Q: What does SevenNet-0+D3(BJ) (machine-learned potential) give for neutral Ti on the Ge site in orthorhombic Ti$_{2}$ZrGeO$_{8}$ (space group Cmm2) (pure-element reservoirs, 48-atom supercell)?
A: The defect formation enthalpy ΔH$_{f}$ is -4.41 eV.

Q: What does r2SCAN meta-GGA give for a neutral Cd vacancy (site 2 of 3) in tetragonal Cd$_{5}$MgTe$_{6}$ (space group P$\bar{4}$m2) (pure-element reservoirs, 24-atom supercell)?
A: The defect formation enthalpy ΔH$_{f}$ is 3.09 eV.

Q: What does r2SCAN meta-GGA give for neutral Sn on the Te site (site 2 of 3) in monoclinic ordered Sn$_{0.8}$Ge$_{0.2}$Te (space group C2/m) (pure-element reservoirs, 30-atom supercell) (remark: doubtful: the cells may differ in a second way, such as a distortion that only some of them made, so their differences needn't come from the stated change)?
A: The defect formation enthalpy ΔH$_{f}$ is 1.17 eV.

Q: What does DFT (PBEsol) give for a neutral Ni vacancy (site 3 of 4) in tetragonal Al$_{6}$CuNi$_{4}$Pt (space group P4mm) (pure-element reservoirs, 24-atom supercell)?
A: The defect formation enthalpy ΔH$_{f}$ is 1.09 eV.